Computed values

Formula & Symmetry & Theory & Result \\
\hline
BaCaCuGe2Si & #69 & r²SCAN & imaginary part of the dielectric constant due to interband transitions at 0.5 eV 29; imaginary part of the dielectric constant due to interband transitions at 0.75 eV 18; imaginary part of the dielectric constant due to interband transitions at 1 eV 8.7; imaginary part of the dielectric constant due to interband transitions at 1.25 eV 8.4; imaginary part of the dielectric constant due to interband transitions at 1.5 eV 11; imaginary part of the dielectric constant due to interband transitions at 2 eV 17 \\
SrLa2Ga4 & #71 & r²SCAN & imaginary part of the dielectric constant due to interband transitions at 0.5 eV 40; imaginary part of the dielectric constant due to interband transitions at 0.75 eV 37; imaginary part of the dielectric constant due to interband transitions at 1 eV 28; imaginary part of the dielectric constant due to interband transitions at 1.25 eV 23; imaginary part of the dielectric constant due to interband transitions at 1.5 eV 19; imaginary part of the dielectric constant due to interband transitions at 2 eV 19 \\
Na2HgIn3 & #25 & r²SCAN & imaginary part of the dielectric constant due to interband transitions at 0.5 eV 28; imaginary part of the dielectric constant due to interband transitions at 0.75 eV 19; imaginary part of the dielectric constant due to interband transitions at 1 eV 20; imaginary part of the dielectric constant due to interband transitions at 1.25 eV 20; imaginary part of the dielectric constant due to interband transitions at 1.5 eV 26; imaginary part of the dielectric constant due to interband transitions at 2 eV 27 \\
Rh3Ga4 & #166 & r²SCAN & imaginary part of the dielectric constant due to interband transitions at 3 eV 9.0; imaginary part of the dielectric constant due to interband transitions at 5 eV 7.5 \\
LaY2InN & #123 & r²SCAN & imaginary part of the dielectric constant due to interband transitions at 0.5 eV 0.06; imaginary part of the dielectric constant due to interband transitions at 0.75 eV 2.9; imaginary part of the dielectric constant due to interband transitions at 1 eV 12; imaginary part of the dielectric constant due to interband transitions at 1.25 eV 19; imaginary part of the dielectric constant due to interband transitions at 1.5 eV 32; imaginary part of the dielectric constant due to interband transitions at 2 eV 16 \\
LaRhZn2 & Cmcm & r²SCAN & imaginary part of the dielectric constant due to interband transitions at 3 eV 15; imaginary part of the dielectric constant due to interband transitions at 5 eV 6.8 \\
Ho2RuB6 & #55 & r²SCAN & imaginary part of the dielectric constant due to interband transitions at 3 eV 16; imaginary part of the dielectric constant due to interband transitions at 5 eV 8.9 \\
BaFeSi3 & #107 & r²SCAN & imaginary part of the dielectric constant due to interband transitions at 0.5 eV 78; imaginary part of the dielectric constant due to interband transitions at 0.75 eV 47; imaginary part of the dielectric constant due to interband transitions at 1 eV 32; imaginary part of the dielectric constant due to interband transitions at 1.25 eV 19; imaginary part of the dielectric constant due to interband transitions at 1.5 eV 17; imaginary part of the dielectric constant due to interband transitions at 2 eV 14 \\
TiCoPt2 & P4/mmm & r²SCAN & imaginary part of the dielectric constant due to interband transitions at 3 eV 25; imaginary part of the dielectric constant due to interband transitions at 5 eV 8.4 \\
Sr2PdZn3Ge4 & #115 & r²SCAN & imaginary part of the dielectric constant due to interband transitions at 3 eV 13; imaginary part of the dielectric constant due to interband transitions at 5 eV 7.5 \\
Ba2PdAu3Zn4 & #115 & r²SCAN & imaginary part of the dielectric constant due to interband transitions at 3 eV 5.8; imaginary part of the dielectric constant due to interband transitions at 5 eV 5.1 \\
Au4In2Si & #11 & r²SCAN & imaginary part of the dielectric constant due to interband transitions at 3 eV 9.3; imaginary part of the dielectric constant due to interband transitions at 5 eV 4.7 \\
YMgAl4 & #164 & r²SCAN & imaginary part of the dielectric constant due to interband transitions at 0.5 eV 93; imaginary part of the dielectric constant due to interband transitions at 0.75 eV 92; imaginary part of the dielectric constant due to interband transitions at 1 eV 66; imaginary part of the dielectric constant due to interband transitions at 1.25 eV 47; imaginary part of the dielectric constant due to interband transitions at 1.5 eV 40; imaginary part of the dielectric constant due to interband transitions at 2 eV 32 \\
Ca2GaBiAs & P21/m & r²SCAN+rVV10 & imaginary part of the dielectric constant due to interband transitions at 0.5 eV 3.1; imaginary part of the dielectric constant due to interband transitions at 0.75 eV 3.5; imaginary part of the dielectric constant due to interband transitions at 1 eV 2.8; imaginary part of the dielectric constant due to interband transitions at 1.25 eV 6.2; imaginary part of the dielectric constant due to interband transitions at 1.5 eV 10; imaginary part of the dielectric constant due to interband transitions at 2 eV 11 \\
BaIr2Ga3 & Cmcm & r²SCAN & imaginary part of the dielectric constant due to interband transitions at 3 eV 7.7; imaginary part of the dielectric constant due to interband transitions at 5 eV 8.0 \\
BaPtIn2 & Cmcm & r²SCAN & imaginary part of the dielectric constant due to interband transitions at 0.5 eV 50; imaginary part of the dielectric constant due to interband transitions at 0.75 eV 45; imaginary part of the dielectric constant due to interband transitions at 1 eV 28; imaginary part of the dielectric constant due to interband transitions at 1.25 eV 19; imaginary part of the dielectric constant due to interband transitions at 1.5 eV 19; imaginary part of the dielectric constant due to interband transitions at 2 eV 15 \\